a-InGaZnO (In:Ga:Zn = 2:3:1), In atom (neighbours O at 2.16, 2.17, 2.20, 2.24, 2.37 and 2.46 Å; nearest metal In at 3.08 Å; 5.22 Å from the defect) at an O vacancy (charge +1; the missing O was bonded to 2 In and 2 Ga; nearest metals Ga at 1.9 Å, In at 2.0 Å, In at 2.6 Å, Ga at 2.7 Å and Zn at 3.0 Å)
functional: LAK on r2SCAN geometries
remark: not checked against measurements; a learned potential made the glass; the isotropic part lacks core polarization; this form is never the stable one in HSE06
isotropic ¹¹⁵In HFCC: 26.7 MHz
smallest-magnitude principal value of the ¹¹⁵In hyperfine tensor: 25.8 MHz
¹¹⁵In hyperfine coupling tensor principal component (intermediate in magnitude): 25.9 MHz
principal ¹¹⁵In hyperfine coupling constant of greatest magnitude: 28.2 MHz

low-density amorphous InGaZnO$_4$ (5.24 g/cm³), In atom (neighbours O at 2.06, 2.12, 2.12, 2.13 and 2.21 Å; H at 2.14 Å; nearest metal Zn at 3.03 Å; 2.14 Å from the defect) at an O vacancy holding two H (charge +1; as two H on metals; the missing O was bonded to 2 In and 2 Zn; nearest metals In at 2.0 Å, In at 2.2 Å, Zn at 2.2 Å, Zn at 2.3 Å and Ga at 3.4 Å)
functional: HSE06 on r2SCAN geometries
remark: a learned potential made the glass; this method's Ga and In couplings were 30 to 70% too small in two measured radicals; the isotropic part lacks core polarization; this form is never the stable one in HSE06
isotropic ¹¹⁵In HFCC: -39.9 MHz
smallest-magnitude principal value of the ¹¹⁵In hyperfine tensor: -38.4 MHz
¹¹⁵In hyperfine coupling tensor principal component (intermediate in magnitude): -40.3 MHz
principal ¹¹⁵In hyperfine coupling constant of greatest magnitude: -40.8 MHz

a-InGaZnO (In:Ga:Zn = 1:2:1), In atom (neighbours O at 2.03, 2.11, 2.14, 2.20 and 2.36 Å; nearest metal Ga at 3.15 Å; 2.75 Å from the defect) at an O vacancy (charge +1; the missing O was bonded to 3 In; nearest metals In at 2.0 Å, In at 2.2 Å, In at 2.8 Å, Ga at 3.3 Å and Ga at 3.9 Å)
functional: HSE06 on r2SCAN geometries
remark: not checked against measurements; a learned potential made the glass; this method's Ga and In couplings were 30 to 70% too small in two measured radicals; the isotropic part lacks core polarization; this form is never the stable one in HSE06
isotropic ¹¹⁵In HFCC: 94.0 MHz
smallest-magnitude principal value of the ¹¹⁵In hyperfine tensor: 93.0 MHz
¹¹⁵In hyperfine coupling tensor principal component (intermediate in magnitude): 94.0 MHz
principal ¹¹⁵In hyperfine coupling constant of greatest magnitude: 96.0 MHz

a-InGaZnO (In:Ga:Zn = 2:1:1), In atom (neighbours O at 2.11, 2.12, 2.14 and 2.16 Å; nearest metal Zn at 2.84 Å; 1.92 Å from the defect) with the most spin in its sphere at an O vacancy (charge +1; the missing O was bonded to 3 In and 1 Zn; nearest metals In at 1.9 Å, Zn at 2.2 Å, In at 2.3 Å, In at 2.4 Å and Ga at 3.3 Å)
functional: LAK on r2SCAN geometries
remark: not checked against measurements; a learned potential made the glass; the isotropic part lacks core polarization; this form is never the stable one in HSE06
isotropic ¹¹⁵In HFCC: 2962 MHz
smallest-magnitude principal value of the ¹¹⁵In hyperfine tensor: 2876 MHz
¹¹⁵In hyperfine coupling tensor principal component (intermediate in magnitude): 2885 MHz
principal ¹¹⁵In hyperfine coupling constant of greatest magnitude: 3126 MHz

a-InGaZnO (In:Ga:Zn = 3:1:1), In atom (neighbours O at 2.07, 2.07, 2.11, 2.16 and 2.23 Å; nearest metal In at 3.21 Å; 4.39 Å from the defect) at an O vacancy holding one H (charge 0; as H on metal; the missing O was bonded to 3 In and 1 Ga; nearest metals Ga at 1.6 Å, In at 2.3 Å, In at 2.5 Å, In at 3.6 Å and Ga at 3.8 Å)
functional: LAK on r2SCAN geometries
remark: not checked against measurements; a learned potential made the glass; it may ionize in a larger cell; the isotropic part lacks core polarization; this form is never the stable one in HSE06
isotropic ¹¹⁵In HFCC: 117 MHz
smallest-magnitude principal value of the ¹¹⁵In hyperfine tensor: 115 MHz
¹¹⁵In hyperfine coupling tensor principal component (intermediate in magnitude): 116 MHz
principal ¹¹⁵In hyperfine coupling constant of greatest magnitude: 121 MHz

a-InGaZnO (In:Ga:Zn = 1:1:2), In atom (neighbours O at 2.13, 2.22, 2.24, 2.42 and 2.43 Å; H at 1.88 Å; nearest metal Zn at 3.10 Å; 1.88 Å from the defect) at an O vacancy holding one H (charge 0; as H on metal; the missing O was bonded to 2 In and 2 Zn; nearest metals In at 1.9 Å, Zn at 2.0 Å, Zn at 2.2 Å, In at 2.7 Å and Zn at 3.5 Å)
functional: HSE06 on r2SCAN geometries
remark: not checked against measurements; a learned potential made the glass; this method's Ga and In couplings were 30 to 70% too small in two measured radicals; the isotropic part lacks core polarization; this form is never the stable one in HSE06
isotropic ¹¹⁵In HFCC: 228 MHz
smallest-magnitude principal value of the ¹¹⁵In hyperfine tensor: 220 MHz
¹¹⁵In hyperfine coupling tensor principal component (intermediate in magnitude): 220 MHz
principal ¹¹⁵In hyperfine coupling constant of greatest magnitude: 244 MHz

a-InGaZnO (In:Ga:Zn = 3:2:1), In atom (neighbours O at 2.06, 2.11, 2.12, 2.13, 2.40 and 2.47 Å; nearest metal In at 3.11 Å; 4.9 Å from the defect) at an O vacancy (charge +1; the missing O was bonded to 2 In and 2 Ga; nearest metals Ga at 1.8 Å, Ga at 1.9 Å, In at 2.2 Å, In at 2.4 Å and Ga at 3.5 Å)
functional: r²SCAN
remark: not checked against measurements; a learned potential made the glass; this method's Ga and In couplings were 30 to 70% too small in two measured radicals; the isotropic part lacks core polarization; this form is never the stable one in HSE06
isotropic ¹¹⁵In HFCC: 114 MHz
smallest-magnitude principal value of the ¹¹⁵In hyperfine tensor: 108 MHz
¹¹⁵In hyperfine coupling tensor principal component (intermediate in magnitude): 108 MHz
principal ¹¹⁵In hyperfine coupling constant of greatest magnitude: 126 MHz

indium zinc oxide (amorphous, 1 In per 2 Zn), In atom (neighbours O at 2.05, 2.08, 2.10, 2.18 and 2.63 Å; nearest metal Zn at 2.89 Å; 2.15 Å from the defect) at an O vacancy (charge +1; the missing O was bonded to 2 In and 1 Zn; nearest metals Zn at 1.7 Å, In at 2.1 Å, In at 2.1 Å, Zn at 2.9 Å and Zn at 3.2 Å)
functional: LAK on r2SCAN geometries
remark: not checked against measurements; a learned potential made the glass; the isotropic part lacks core polarization; this form is never the stable one in HSE06
isotropic ¹¹⁵In HFCC: 37.0 MHz
smallest-magnitude principal value of the ¹¹⁵In hyperfine tensor: 15.0 MHz
¹¹⁵In hyperfine coupling tensor principal component (intermediate in magnitude): 20.0 MHz
principal ¹¹⁵In hyperfine coupling constant of greatest magnitude: 77.0 MHz

indium gallium oxide (amorphous, 1 In per 5 Ga), In atom (neighbours O at 2.07, 2.10, 2.11, 2.12 and 2.39 Å; nearest metal Ga at 3.08 Å; 6.15 Å from the defect) at an O vacancy holding one H (charge 0; as H on metal; the missing O was bonded to 3 Ga; nearest metals Ga at 1.8 Å, Ga at 2.0 Å, Ga at 2.7 Å, Ga at 3.1 Å and Ga at 3.4 Å)
functional: HSE06 on r2SCAN geometries
remark: not checked against measurements; a learned potential made the glass; this method's Ga and In couplings were 30 to 70% too small in two measured radicals; the isotropic part lacks core polarization; this form is never the stable one in HSE06
isotropic ¹¹⁵In HFCC: 185 MHz
smallest-magnitude principal value of the ¹¹⁵In hyperfine tensor: 181 MHz
¹¹⁵In hyperfine coupling tensor principal component (intermediate in magnitude): 183 MHz
principal ¹¹⁵In hyperfine coupling constant of greatest magnitude: 191 MHz

a-InGaZnO (In:Ga:Zn = 2:1:2), In atom (neighbours O at 2.09, 2.17, 2.18, 2.19, 2.23 and 2.25 Å; nearest metal Zn at 3.02 Å; 5.12 Å from the defect) at an O vacancy (charge +1; the missing O was bonded to 2 Ga and 1 Zn; nearest metals Ga at 1.6 Å, Zn at 2.2 Å, Ga at 2.7 Å, Zn at 2.9 Å and Ga at 3.4 Å)
functional: LAK on r2SCAN geometries
remark: not checked against measurements; a learned potential made the glass; the isotropic part lacks core polarization; this form is never the stable one in HSE06
isotropic ¹¹⁵In HFCC: 29.2 MHz
smallest-magnitude principal value of the ¹¹⁵In hyperfine tensor: 27.9 MHz
¹¹⁵In hyperfine coupling tensor principal component (intermediate in magnitude): 28.1 MHz
principal ¹¹⁵In hyperfine coupling constant of greatest magnitude: 31.7 MHz

a-InGaZnO (In:Ga:Zn = 3:1:2), In atom (neighbours O at 2.08, 2.09, 2.18, 2.39 and 2.53 Å; nearest metal Zn at 3.24 Å; 1.98 Å from the defect) with the most spin in its sphere at an O vacancy (charge +1; the missing O was bonded to 3 In; nearest metals In at 2.0 Å, In at 2.0 Å, In at 2.2 Å, Ga at 3.5 Å and Zn at 3.7 Å)
functional: LAK on r2SCAN geometries
remark: not checked against measurements; a learned potential made the glass; the isotropic part lacks core polarization; this form is never the stable one in HSE06
isotropic ¹¹⁵In HFCC: 1715 MHz
smallest-magnitude principal value of the ¹¹⁵In hyperfine tensor: 1657 MHz
¹¹⁵In hyperfine coupling tensor principal component (intermediate in magnitude): 1658 MHz
principal ¹¹⁵In hyperfine coupling constant of greatest magnitude: 1831 MHz

indium zinc oxide (amorphous, 2 In per 1 Zn), In atom (neighbours O at 2.07, 2.09, 2.18 and 2.26 Å; H at 2.33 Å; nearest metal Zn at 2.84 Å; 1.97 Å from the defect) at an O vacancy holding one H (charge 0; as H on metal; the missing O was bonded to 2 In and 1 Zn; nearest metals In at 2.0 Å, In at 2.0 Å, Zn at 3.0 Å, Zn at 3.3 Å and In at 3.7 Å)
functional: HSE06 on r2SCAN geometries
remark: not checked against measurements; a learned potential made the glass; it may ionize in a larger cell; this method's Ga and In couplings were 30 to 70% too small in two measured radicals; the isotropic part lacks core polarization; this form is never the stable one in HSE06
isotropic ¹¹⁵In HFCC: 370 MHz
smallest-magnitude principal value of the ¹¹⁵In hyperfine tensor: 352 MHz
¹¹⁵In hyperfine coupling tensor principal component (intermediate in magnitude): 354 MHz
principal ¹¹⁵In hyperfine coupling constant of greatest magnitude: 403 MHz

a-InGaZnO (In:Ga:Zn = 1:3:2), In atom (neighbours O at 2.08, 2.13, 2.18, 2.20 and 2.22 Å; nearest metal Zn at 3.04 Å; 3.1 Å from the defect) at interstitial H (charge 0; as H on metal; nearest metals In at 2.2 Å, Ga at 2.7 Å, Ga at 2.9 Å, Zn at 3.0 Å and Zn at 3.0 Å)
functional: r²SCAN
remark: a learned potential made the glass; this method's Ga and In couplings were 30 to 70% too small in two measured radicals; the isotropic part lacks core polarization; this form is never the stable one in HSE06
isotropic ¹¹⁵In HFCC: -22.9 MHz
smallest-magnitude principal value of the ¹¹⁵In hyperfine tensor: -22.5 MHz
¹¹⁵In hyperfine coupling tensor principal component (intermediate in magnitude): -22.8 MHz
principal ¹¹⁵In hyperfine coupling constant of greatest magnitude: -23.5 MHz